Calculated properties

clean Ge(100)-p(2×2) with buckled dimers, C atom (bonded to 3 H and N; one of 6 alike) of intact adsorbed SiH(NMe2)3, surface coverage 0.78 nm⁻²
functional: r2SCAN ΔSCF on r2SCAN+rVV10 geometries
remark: not checked against measurements
core-level C 1s binding-energy shift (relative to C bonded to 3 H and N in gaseous SiH(NMe2)3): 1.02 eV
initial-state part of the C 1s shift (relative to C bonded to 3 H and N in gaseous SiH(NMe2)3): 2.11 eV
final-state (screening) part of the C 1s shift (relative to C bonded to 3 H and N in gaseous SiH(NMe2)3): -1.09 eV

bare Ru(0001), C atom (bonded to 3 H and C; one of 3 alike) of intact adsorbed (2,4-dimethylpentadienyl)(ethylcyclopentadienyl)ruthenium, coverage 0.99 per nm²
functional: RPBE ΔSCF on r2SCAN+rVV10 geometries
remark: not checked against measurements; partly dissociated, with a bond stretched by over 18%
core-level C 1s binding-energy shift (relative to C bonded to 3 H and C in gaseous Ru(EtCp)(dmpd), C-C 1.50 Å, after adding the adsorbate-free surface's work function): -0.29 eV

hydroxylated wurtzite ZnO(0001), with 5.6 bridging OH per nm², C atom (bonded to O and 2 C) of intact adsorbed hexafluoroacetylacetone (enol), coverage 0.92 per nm²
functional: HSE06 ΔSCF on r2SCAN+rVV10 geometries
remark: not checked against measurements; the slab has an unscreened polarization field; a bond of the surface opens
core-level C 1s binding-energy shift (relative to C bonded to O and 2 C in gaseous Hhfac, 1.23, 1.43 and 1.54 Å from its heavy neighbours): -4.84 eV

bare (110)-oriented surface of rutile-structured SnO2, C atom (in C5H7O2; bonded to H and 2 C) of reacted acetylacetone (enol) (split into C5H7O2 (on Sn) and H (on O)), surface coverage 0.78 nm⁻²
functional: r2SCAN ΔSCF on r2SCAN+rVV10 geometries
remark: not checked against measurements; other products may be lower
core-level C 1s binding-energy shift (relative to C bonded to H and 2 C in gaseous Hacac): 0.04 eV
initial-state part of the C 1s shift (relative to C bonded to H and 2 C in gaseous Hacac): 1.32 eV
final-state (screening) part of the C 1s shift (relative to C bonded to H and 2 C in gaseous Hacac): -1.28 eV

hydroxylated bixbyite In2O3(111), with 3.4 bridging OH per nm², C atom (in C5HF6O2; bonded to O and 2 C; one of 2 alike) of reacted hexafluoroacetylacetone (enol) (split into C5HF6O2 (on In) and H (on O)), coverage 0.56 per nm²
functional: PBEsol ΔSCF on r2SCAN+rVV10 geometries
remark: not checked against measurements; other products may be lower; less sure, as electrons probably drifted into a level that the hole pulls down
core-level C 1s binding-energy shift (relative to C bonded to O and 2 C in gaseous Hhfac, a mean over 2 such atoms): -2.66 eV

ordered Hf0.5Zr0.5O2 [Pc], Y_{Hf}–C_{O}, polar orthorhombic phase, Hf and Zr in alternate (001) planes, charge +1, on the O site with 2 Zr at 2.04 to 2.16 Å and 1 Hf at 2.13 Å, atom: C with 2 O at 1.51 Å and 2 Zr at 2.12 to 2.24 Å, part of the defect
functional: r2SCAN ΔSCF
remark: such values missed their lab check
core-level C 1s binding-energy shift (relative to C on O's site at charge -2): 5.21 eV
initial-state part of the C 1s shift (relative to C on O's site at charge -2): 4.62 eV
final-state (screening) part of the C 1s shift (relative to C on O's site at charge -2): 0.59 eV

adsorbate-free CoSi2(111) cut to expose an intact Si-Co-Si sandwich layer, C atom (bonded to 3 H and C; one of 6 alike) of intact adsorbed SiH2(NHtBu)2, surface coverage 0.91 nm⁻²
functional: r2SCAN ΔSCF on r2SCAN+rVV10 geometries
remark: not checked against measurements; at best metastable, as a reacted form is lower
core-level C 1s binding-energy shift (relative to C bonded to 3 H and C in gaseous SiH2(NHtBu)2, after adding the adsorbate-free surface's work function): -0.45 eV

clean amorphous InGaZnO4, C atom (bonded to 3 H and C; one of 3 alike) of intact adsorbed dicobalt hexacarbonyl tert-butylacetylene, surface coverage 0.86 nm⁻²
functional: r2SCAN ΔSCF on r2SCAN+rVV10 geometries
remark: not checked against measurements; one small patch, and a learned potential made the glass
core-level C 1s binding-energy shift (relative to C bonded to 3 H and C in gaseous CCTBA): -0.20 eV
initial-state part of the C 1s shift (relative to C bonded to 3 H and C in gaseous CCTBA): 0.46 eV

clean Cu(110), C atom (in C2H6N; bonded to 3 H and N; one of 2 alike) of the adsorbed product of the step SiMe3(NMe2) → SiMe3* + NMe2*, surface coverage 0.93 nm⁻²
functional: PBEsol ΔSCF on r2SCAN+rVV10 geometries
remark: not checked against measurements; the product may have lower forms
core-level C 1s binding-energy shift (relative to C bonded to 3 H and N in gaseous SiMe3(NMe2), after adding the adsorbate-free surface's work function): -1.73 eV

Si(100)-(2×1), with one OH and one H on each dimer, and every OH on the same side of the row, C atom (in a molecule with no bond to the surface; bonded to 3 H and C) of intact adsorbed BuNH2, coverage 0.85 per nm²
functional: r2SCAN ΔSCF on r2SCAN+rVV10 geometries
remark: not checked against measurements; the surface is metastable, as it has a lower form
core-level C 1s binding-energy shift (relative to C bonded to 3 H and C in gaseous BuNH2): -1.08 eV
initial-state part of the C 1s shift (relative to C bonded to 3 H and C in gaseous BuNH2): 0.02 eV
final-state (screening) part of the C 1s shift (relative to C bonded to 3 H and C in gaseous BuNH2): -1.10 eV

α-cristobalite SiO2(101) with 4.9 single silanols per nm², C atom (in C4H12NOSi; bonded to 3 H and N; one of 2 alike) of the adsorbed product of the step O-SiMe2(NMe2)* + N2O → O-SiMe(NMe2)(OMe)* + N2 (earlier: SiMe2(NMe2)2 binds at O-H and loses NMe2 as HNMe2), coverage 0.61 per nm²
functional: PBEsol ΔSCF on r2SCAN+rVV10 geometries
remark: not checked against measurements; the product may have lower forms
core-level C 1s binding-energy shift (relative to C bonded to 3 H and N in gaseous SiMe2(NMe2)2): 0.30 eV

adsorbate-free cubic-phase TaN(100) with structural distortion, C atom (bonded to 2 F and C, and to Ta of the surface; C-F 1.37 to 1.47 Å, C-C 1.51 Å, C-surface Ta 2.28 Å) of intact adsorbed hexafluorobutadiene, surface coverage 0.65 nm⁻²
functional: r2SCAN ΔSCF on r2SCAN+rVV10 geometries
remark: not checked against measurements; the thin slab distorts; the surface is metastable, as it has a lower form; the slab is probably too thin, so it may be 0.4 eV off; at best metastable, as a reacted form is lower
core-level C 1s binding-energy shift (relative to C bonded to 2 F and C in gaseous C4F6, after adding the adsorbate-free surface's work function): -4.51 eV
initial-state part of the C 1s shift (relative to C bonded to 2 F and C in gaseous C4F6, after adding the adsorbate-free surface's work function): -1.80 eV
final-state (screening) part of the C 1s shift (relative to C bonded to 2 F and C in gaseous C4F6, after adding the adsorbate-free surface's work function): -2.71 eV